Computed values

amorphous InGaZnO4 of low density (4.75 g/cm³), O atom (bonded to 1 In, 2 Ga and 1 Zn; 2.86 Å from the defect) at interstitial H (charge -1; as H on metal; nearest metals Ga at 1.6 Å, Ga at 3.3 Å, Zn at 3.5 Å, Zn at 3.5 Å and Ga at 3.6 Å) / HSE06 on r2SCAN geometries (remark: such values missed their lab check; a learned potential made the glass; usually not the lowest form at this charge; includes a lasting rearrangement of the glass) / ¹⁷O quadrupolar coupling constant C_Q 2.54 MHz